Computed values

gaseous Si(tBu)Cl3 (name: (tert-butyl)trichlorosilane) was studied in B2GP-PLYP-D3(BJ)//ωB97X-D3(BJ), where its adiabatic electron affinity equals 0.16 eV. Within PBE0-D3(BJ)//ωB97X-D3(BJ), gaseous ZnEtPh (name: ethyl(phenyl)zinc) (remark: not checked against measurements; the ion is at best metastable) is found to have an adiabatic electron affinity of -0.19 eV and an anion vertical detachment energy of 0.60 eV. gaseous HfCpCl2 (name: dichloro(cyclopentadienyl)hafnium) was studied in r²SCAN-D4//ωB97X-D3(BJ) (remark: not checked against measurements; a ground state's spin is unsure), where its adiabatic electron affinity equals 0.66 eV and its anion vertical detachment energy equals 0.79 eV. gaseous SiH3(OPh) (name: (phenoxy)silane) was studied in ωB97M-V//ωB97X-D3(BJ) (remark: not checked against measurements; the ion is at best metastable), where its adiabatic electron affinity equals -0.76 eV and its anion vertical detachment energy equals 1.29 eV. Within CCSD(T)//ωB97X-D3(BJ), gaseous Ir(OAc) (name: (acetato)iridium) (remark: not checked against measurements; a ground state's spin is unsure; spin-contaminated) is found to have an adiabatic electron affinity (the anion is rearranged) of 1.95 eV and an anion vertical detachment energy (the anion is rearranged) of 2.46 eV. Within B2GP-PLYP-D3(BJ)//ωB97X-D3(BJ), gaseous Al2Me6 (name: trimethylaluminium dimer) (remark: not checked against measurements) is found to have an adiabatic electron affinity (the anion is rearranged) of 0.41 eV and an anion vertical detachment energy (the anion is rearranged) of 2.59 eV. gaseous TiCl2(OPh) (name: dichloro(phenoxo)titanium) was studied in ωB97M-V//ωB97X-D3(BJ) (remark: not checked against measurements), where its adiabatic electron affinity equals 1.79 eV. Within ωB97M-V//ωB97X-D3(BJ), gaseous SnCl(AsH3) (name: (arsine)chlorotin) (remark: not checked against measurements) is found to have an adiabatic electron affinity (the anion is in loosely held pieces) of 1.25 eV. gaseous CH3CH2CH2CH2O was studied in ωB97M-V//ωB97X-D3(BJ) (remark: not checked against measurements), where its adiabatic electron affinity equals 1.65 eV. Within PBE0-D3(BJ)//ωB97X-D3(BJ), gaseous MoMeF (name: fluoro(methyl)molybdenum) (remark: not checked against measurements; a ground state's spin is unsure) is found to have an adiabatic electron affinity of 0.96 eV and an anion vertical detachment energy of 2.01 eV. Within ωB97M-V//ωB97X-D3(BJ), gaseous CH3Si(O)(CH3)OSi(CH3)2OCH3 (remark: not checked against measurements) is found to have an adiabatic electron affinity of 3.37 eV. Within PBE0-D3(BJ)//ωB97X-D3(BJ), gaseous SiF3I (name: trifluoroiodosilane) (remark: not checked against measurements) is found to have an adiabatic electron affinity of 0.84 eV and an anion vertical detachment energy of 2.74 eV. Within ωB97M-V//ωB97X-D3(BJ), gaseous ZnEt2(OMe2) (name: (dimethyl ether)diethylzinc) (remark: not checked against measurements; more diffuse functions might bind the anion more; the ion is at best metastable; a dipole-bound anion wouldn't show in this basis) is found to have an adiabatic electron affinity (the anion is in loosely held pieces) of -0.58 eV. Within r²SCAN-D4//ωB97X-D3(BJ), gaseous TiCl2(OH) (name: dichloro(hydroxo)titanium) (remark: not checked against measurements; a structure keeps a stray imaginary mode) is found to have an adiabatic electron affinity of 1.20 eV and an anion vertical detachment energy of 1.65 eV. gaseous RuCp (name: (cyclopentadienyl)ruthenium) was studied in ωB97M-V//ωB97X-D3(BJ) (remark: not checked against measurements; a ground state's spin is unsure), where its adiabatic electron affinity equals 0.48 eV and its anion vertical detachment energy equals 0.73 eV. Within ωB97M-V//ωB97X-D3(BJ), gaseous GaMe2(NMe2) (name: (dimethylamido)dimethylgallium) (remark: not checked against measurements; the ion is at best metastable) is found to have an adiabatic electron affinity of -0.24 eV and an anion vertical detachment energy of 0.59 eV. Within ωB97M-V//ωB97X-D3(BJ), gaseous YCl2(PH3) (name: dichloro(phosphine)yttrium) (remark: not checked against measurements; a ground state's spin is unsure) is found to have an adiabatic electron affinity (the anion is in loosely held pieces) of 1.27 eV. Within B2GP-PLYP-D3(BJ)//ωB97X-D3(BJ), gaseous TeO3 (name: tellurium trioxide) is found to have an adiabatic electron affinity of 3.69 eV. gaseous NC4H8 (name: the neutral radical of the pyrrolidino ligand) was studied in ωB97M-V//ωB97X-D3(BJ), where its adiabatic electron affinity equals 0.50 eV. gaseous Hf(CF3)(OMe)3 (name: trimethoxo(trifluoromethyl)hafnium) was studied in B2GP-PLYP-D3(BJ)//ωB97X-D3(BJ) (remark: not checked against measurements; the ion is at best metastable; a dipole-bound anion wouldn't show in this basis), where its adiabatic electron affinity equals -0.08 eV. Within ωB97M-V//ωB97X-D3(BJ), gaseous VCl2(SMe) (name: dichloro(methanethiolato)vanadium) (remark: not checked against measurements) is found to have an adiabatic electron affinity of 2.65 eV. Within ωB97M-V//ωB97X-D3(BJ), gaseous CH2NC (remark: not checked against measurements) is found to have an adiabatic electron affinity of 1.07 eV. gaseous TaH2 (name: tantalum dihydride) was studied in B2GP-PLYP-D3(BJ)//ωB97X-D3(BJ) (remark: not checked against measurements; a ground state's spin is unsure; spin-contaminated), where its adiabatic electron affinity equals 0.82 eV. gaseous In(CH2tBu)Cl (name: chloro(neopentyl)indium) was studied in ωB97M-V//ωB97X-D3(BJ) (remark: not checked against measurements), where its adiabatic electron affinity equals 2.12 eV.